Calculated properties

formula; space group; theory; magnetic moment [μ_B/atom]
Hf2Co2Cu; #71; DFT-r2SCAN; 0.0
Fe7Zn; #225; DFT-r2SCAN; 2.4
Fe8Co2Ge; #12; DFT-r2SCAN; 2.3
CoPd3O6; Cmmm; r2SCAN+U; 0.0
Ti2Cr3Si4; #14; DFT-r2SCAN; 0.0
Rh3Pd2Pt3; #12; DFT-r2SCAN; 0.5
ScB12C2; #74; DFT-r2SCAN; 0.0
NiIrGa; #12; DFT-r2SCAN; 0.2
SrCuSi4O10 (strontium copper tetrasilicate); #130; r2SCAN+U; 0.1
C16H20MnN2O18; P-1; r2SCAN+U+rVV10; 0.1
CuCrIrO6; #163; DFT-r2SCAN; 0.0
TlPuSn2Cl8; #2; r2SCAN+rVV10; 0.4